DFT results

Task: estimate the HSE06 result for Mn2YBiO6 [R3].
Answer: largest spin moment on one atom 4.219 μB

Q: What does r2SCAN+D3(BJ) give for LuScCCl2 [P2/m]?
A: The mean electron effective mass is 0.57 m_e.

Q: What does PBEsol give for Al2BeSe4 [I-4, No. 82]?
A: The static dielectric constant is 8.8.

Q: What does r2SCAN give for MoCs2OBr5 [I4mm, No. 107] ((001) in-plane biaxial strain of -3%)?
A: The lowest optical phonon at the zone centre (negative if imaginary) is 16.99 cm⁻¹.

Task: estimate the PBEsol result for ordered CdS0.4Te0.6 [Imm2, No. 44].
Answer: shear modulus (Hill average) 15.26 GPa, Young's modulus (Hill average) 41.31 GPa, Poisson's ratio (Hill average) 0.353, longitudinal speed of sound in a polycrystal 3.471 km/s and transverse speed of sound in a polycrystal 1.652 km/s

Q: What does PET-OMat-S (machine-learned potential) give for SnCdLi2Te4 [I-42m, No. 121]?
A: The volume is 33.7 Å³/atom.

Task: estimate the HSE06 result for RuCuAl2 [Cm] (on the lattice of NiCuAl2).
Answer: theoretical band gap 0.00 eV

Q: What does PET-OMAD-S (machine-learned potential) give for Cd2BeZnS3Se [Pm]?
A: The bulk modulus is 67 GPa.

Task: estimate the r2SCAN result for Ni4SrO8 [R-3m, No. 166].
Answer: lattice constant a 5.663 Å, lattice constant c 17.86 Å, density 4.524 g/cm³ and mean distance to the nearest neighbour 1.932 Å

Q: What does PET-OMAD-S (machine-learned potential) give for HfTe [P-6m2, No. 187] (remark: without LO-TO splitting)?
A: The highest zone-center phonon frequency is 190 cm-1.

Task: estimate the r2SCAN result for Al3P2As [P-4m2] (at 2 GPa).
Answer: lattice constant a 3.890 Å, lattice constant c 16.48 Å, density 2.901 g/cm³, mean distance to the nearest neighbour 2.376 Å, shortest distance from Al to its first shell of neighbours 2.362 Å and longest distance from Al to its first shell of neighbours 2.419 Å

Q: What does PET-OMAD-S (machine-learned potential) give for ZrBaP2 [R-3m, No. 166]?
A: The bulk modulus is 75 GPa.

Q: What does PET-OMat-S (machine-learned potential) give for W3VC4 [P-6m2]?
A: The lowest optical phonon at the zone centre (negative if imaginary) is 100.8 cm⁻¹.

Q: What does PBEsol+SOC give for IrNaF6 [R-3m, No. 166]?
A: The net magnetic moment is 0.11 μB/atom.

Task: estimate the PBEsol result for Li2KSbS4 [I-42m, No. 121].
Answer: volume 23.3 Å³/atom

Task: estimate the PBEsol result for Hg7MgSSe7 [P3m1, No. 156] (lattice fixed to that of MgCd7SSe7).
Answer: theoretical band gap 0.00 eV

Q: What does SG4 give for ordered ScTe0.5Se0.5 [P-6m2, No. 187] (uniaxial strain ∥ [0001]: +4.5%, transverse dimensions constant)?
A: The density of states within about 0.2 eV of the Fermi level is 0.876 states/eV per atom, the mean Fermi velocity is 2.907 10⁵ m/s, the energy relative to the unstrained cell is 17.71 meV/atom and the uniaxial stress, positive in tension is 5.290 GPa.

Q: What does r2SCAN give for WCa2O5 [C2, No. 5]?
A: The lattice constant a is 10.57 Å, the lattice constant b is 4.235 Å, the lattice constant c is 6.498 Å, the density is 4.752 g/cm³, the mean distance to the nearest neighbour is 1.959 Å and the β of the conventional cell is 124.3 °.

Task: estimate the HSE06 result for NbGdO4 [I4_1/amd, No. 141].
Answer: formation energy -3.16 eV/atom

Task: estimate the MACE-MPA-0 (machine-learned potential) result for Zn2TiSi [P4/mmm, No. 123].
Answer: formation energy -0.32 eV/atom

Task: estimate the PBEsol result for AuSbSe2 [R-3m].
Answer: lowest optical phonon at the zone centre (negative if imaginary) 33.76 cm⁻¹

Task: estimate the PET-OMAD-S (machine-learned potential) result for Pd2Ti [I4/mmm, No. 139] (uniaxial strain ∥ [100]: +3%, transverse dimensions constant).
Answer: energy relative to the unstrained cell 7.069 meV/atom and uniaxial stress, positive in tension 4.999 GPa

Task: estimate the LDA result for LiSiNO [R3m, No. 160].
Answer: formation energy -2.02 eV/atom

Task: estimate the r2SCAN result for full-Heusler SnNi2Zr (lattice fixed to that of NbNi2Sn).
Answer: net magnetic moment 0.00 μB/atom